Computed values

DFT (PBEsol) run on PbCl₂ (lead(II) chloride) (space group P4₂/mnm), constrained to the PbBr₂ lattice finished: mean distance to the nearest neighbour = 2.963 Å, mean distance from the Cl site to its 3 nearest neighbours = 2.997 Å